Crystal & Symmetry & System & Functional & Remark & Result \\
\hline
TiPt$_{2}$S$_{3}$Se$_{3}$ & Cm & neutral Se$_{Pt}$ (next to 3 S and 3 Se), 27-atom simulation cell & r2SCAN+D3(BJ) & - & theoretical largest gap near E$_{F}$ 0.733 eV; theoretical energy gap between occupied and unoccupied states 0.733 eV \\
Sr$_{3}$Ru$_{4}$Sn$_{4}$ intermetallic & I-42m & neutral V$_{Ru}$, 33-atom supercell, referenced to the pure elements & HSE06 hybrid DFT & doubtful: it includes the strain energy of another functional's geometry & formation energy 0.92 eV \\
D019 Ti$_{3}$Sn & P6$_{3}$/mmc & - & WC & - & density of electronic states g(E) within roughly 0.4 eV on either side of the Fermi level 1.260 states/eV per atom \\
nickel tungsten oxide NiWO$_{4}$ & P2/c & (010) facet, t$_{film}$ = 5.6 Å & vdW-DF & not the ground state & E$_{vac}$ − E$_{CBM}$ 6.58 eV \\
La$_{2}$Zr$_{2}$O$_{5}$Te$_{2}$ & I4/mmm & (101) facet, t$_{film}$ = 12.2 Å & HISS & - & theoretical E$_{g}$ (direct) 1.682 eV \\
MoOBr$_{4}$ & P1 & - & rev-vdW-DF2 & doubtful & hole effective mass (harmonic mean over directions) 0.779 mₑ \\
ZnAlPS & R3m & - & HSE06 hybrid DFT & - & heat of formation -0.86 eV atom⁻¹ \\
hafnium niobium germanide HfNb$_{2}$Ge & - & (001)-oriented film, around 8 Å in thickness, indices relative to the ordered structure's axes, outermost Nb exchanged for Zr & DFT (PBEsol) & - & density of electronic states g(E) within roughly 0.2 eV on either side of the Fermi level 1.002 states/eV per atom \\